Simulation summary

Task: estimate the HSE result for a neighbouring Nb_Mo + Cl_S defect pair in a free-standing 2H-MoS2 monolayer (remark: not checked against measurements).
Answer: formation energy when neutral (from bcc Nb, Cl2 gas, bcc Mo and α-S) -0.90 eV